Hf5Zn (No. 123), (110) surface plane, 8.9 Å film by r²SCAN-L -> calculated band gap 0.0 eV
Sc2BiO (No. 129) by r²SCAN+rVV10 -> formation energy -2.1 eV per atom
RuIr4 (No. 166) by PBEsol -> elastic constant C33 754.1 GPa, elastic constant C44 220.7 GPa, Poisson's ratio (Hill average) 0.235, longitudinal speed of sound in a polycrystal 5.831 km/s, transverse speed of sound in a polycrystal 3.430 km/s, elastic Debye temperature 470.6 K
Ba2O (No. 129), (100) surface plane, 10.1 Å film by MS-PBEl (remark: doubtful: it includes the strain energy of another functional's geometry) -> surface energy 0.2 J/m²